First-principles data

According to GFN1-xTB (tight binding), InGa7P8 in P3m1 (+1% biaxial strain in the (0001) plane) has a volume of 23 Å³ per atom.